Within HSE06, rock-salt NaCl [Fm-3m] is found to have a calculated band-gap energy of 6.55 eV. In experiments on NaCl (Fm-3m), the band gap is 8.97 eV.
The (100) surface of Ba(ClO3)2 [Fdd2] was studied in r²SCAN, where its surface formation energy equals 0.31 J m⁻².
Ga2MgSiAs4 [I-42m] was studied in r2SCAN+rVV10, where its mean atomic volume equals 22.9 Å3/atom.
ZrNa2Ge2O7 [P-1] was studied in HSE06, where its calculated E_g^dir equals 5.68 eV.
hexagonal RuHfP was studied in r²SCAN, where its ρ equals 11.57 g/cm3, its E_hull (compound itself excluded from the hull) equals 14 meV per atom, its E_coh per atom equals 6.52 eV/atom and its DOS at the Fermi level equals 0.70 per eV per atom.
Within r2SCAN+rVV10, NbMnSi [P-62m] is found to have a ρ of 6.82 g/cm3, an E_hull (compound itself excluded from the hull) of 13 meV per atom, an E_coh per atom of 5.62 eV/atom and a DOS at the Fermi level of 0.55 per eV per atom.
Within r²SCAN, Al2Th [Fd-3m] is found to have a ρ of 7.32 g/cm3, an E_coh per atom of 4.82 eV/atom and a DOS at the Fermi level of 0.88 per eV per atom. In the lab, Al2Th (P6/mmm) shows a density of 6.822 g/cm³ (X-ray density).
The (001) surface of Mn7AuN2 [P4/mmm] was studied in r²SCAN, where its surface formation energy equals 1.50 J m⁻².
Within r2SCAN+rVV10, POClF2 (010) [Pnma] is found to have a surface formation energy of 0.10 J m⁻².
Within r²SCAN, FeB-type HfSi [Pnma] is found to have a modulus of elasticity in shear of 103 GPa and a Young's modulus E of 255 GPa.
Within r²SCAN, LaLiO2 [P2_1/c] is found to have a modulus of elasticity in shear of 53 GPa and a Young's modulus E of 136 GPa.
Within r²SCAN, La3Re2O10 [C2/m] is found to have a ΔH_f of -2.87 eV/atom.